DFT results

crystal & system & functional & remark & result \\
\hline
bare Rh(111) surface & band of the in-plane vibration of H bonded to three Rh (the lower in wavenumber of 2 such; one mode per cell) at the reacting site before the step Cl* + H* → HCl (earlier: HCl dissociates at a bond to H), A$_{cell}$ = 1.0 nm² & r2SCAN+rVV10 & not checked against measurements & infrared intensity (per cell, field normal to the surface) 0.0 km/mol \\
amorphous Ga$_{2}$O$_{3}$ (a-Ga$_{2}$O$_{3}$) & Ga atom (bonded to 5 O; 3.58 Å from the defect) at interstitial H (charge -1; as H on metal; nearest metals Ga at 1.5 Å, Ga at 2.6 Å, Ga at 3.4 Å, Ga at 3.4 Å and Ga at 3.5 Å) & r2SCAN meta-GGA & not checked against measurements; a learned potential made the glass; usually not the lowest form at this charge; without the cell's charged background, about 0.2 eV higher per unit of positive charge; with the core hole its sign may differ & initial-state Ga 1s binding-energy shift (relative to its element's mean in the defect-free film) -0.59 eV; initial-state Ga 1s binding-energy shift (relative to the same atom without the defect) 0.10 eV \\